First-principles data

r²SCAN+SOC gives the neutral Pt self-interstitial (Ptᵢ) in tetragonal Sc₂Pt₄ZnSi₃ [P4̄m2] (supercell of 30 atoms) a density of states within about 0.4 eV of the Fermi level of 0.515 states/eV per atom. DFT-r2SCAN predicts that the (010) surface of NbVO5 [P21/m] (5.5 Å film) has a calculated band gap of 2.6 eV.